formula	symmetry	functional	result
Au3SiP7	P21/m	DFT-r2SCAN	number of electrons in occupied 5d states per Au atom 9.6; gold 5d band centre (filled states only, Fermi level at zero) -5.40 eV; number of electrons in occupied 3p states per Si atom 2.7; silicon 3p band centre (filled states only, Fermi level at zero) -5.32 eV; number of electrons in occupied 3p states per P atom 3.5; phosphorus 3p band centre (filled states only, Fermi level at zero) -5.34 eV
CdThBr6	R-3	DFT-HSE06	calculated VBM–CBM gap 4.10 eV
Y3Bi5O12	I-43m	DFT-r2SCAN	modulus of rigidity (G) 42.1 GPa; modulus of elasticity 105 GPa; Poisson's ratio 0.25; volumetric mass density 7.53 g cm⁻³; B 69.6 GPa; AU 0.16
NaCuScTe3	P21/m	r²SCAN+rVV10	reflectance (λ = 450 nm) 26 %; reflectance (λ = 550 nm) 27 %; reflectance (λ = 633 nm) 32 %; reflectance (λ = 650 nm) 31 %
CaYMg14	P4/mmm	DFT-r2SCAN	reflectance (λ = 450 nm) 77 %; reflectance (λ = 550 nm) 79 %; reflectance (λ = 633 nm) 80 %; reflectance (λ = 650 nm) 81 %
BaLaAgSe2S	Cmcm	r²SCAN+rVV10	energy offset between the first and second valence bands 0.00 eV
YZr5O12	P1	DFT-r2SCAN	Pugh ratio (K/G) 2.37; speed of sound (longitudinal) 7.30 km/s; transverse wave speed cT 3.79 km/s; average speed of sound 4.25 km/s; TD 556 K; minimum lattice thermal conductivity κ_min 1.6 W/(m·K)
Cs3PmV2O8	P-3m1	DFT-r2SCAN	me* in the ab plane 1.1 mₑ; electron effective mass along the c axis 2.5 mₑ
Ba2Sr3Pd2	C2/m	DFT-r2SCAN	DOS(EF) 0.56 per eV per atom
YbPt3Ga2	P6/mmm	DFT-r2SCAN	real part of the dielectric function at 633 nm -7.6; imaginary part of the relative permittivity at 633 nm 12
FeNi14Sb	P4/mmm	DFT-r2SCAN	magnitude of the spin contribution to the iron magnetic moment in the presence of SOC 3.20 μ_B; net spin magnetic moment including spin–orbit interaction 10.92 μB per formula unit
C15H13NO2	P-1	r²SCAN+rVV10 shifted to the HSE06 gap	calculated absorption onset relative to the band gap 0.07 eV; optical absorption edge at 10 μm⁻¹ (direct transitions only) 2.48 eV; direct absorption coefficient at 589 nm 0.00 per μm; η_max of an ideal 0.5 μm thick solar cell (direct transitions only) 14.4 %